{"formula": "InGaZnO₄ in the amorphous state", "case": "O atom (bonded to 2 Ga and 2 Zn; 3.59 Å from the defect) at interstitial H (charge -1; as a hydroxyl; nearest metals Zn at 2.3 Å, Ga at 2.5 Å, Zn at 2.8 Å, Ga at 2.9 Å and Ga at 3.2 Å)", "xc": "LAK on r²SCAN geometries", "remark": "such values missed their lab check; a learned potential made the glass; it may ionize in a larger cell; metals trap two of the electrons, and in HSE06 such forms are almost never as stable as charge +1; includes a lasting rearrangement of the glass", "quadrupole coupling C_Q of ¹⁷O [MHz]": -2.65}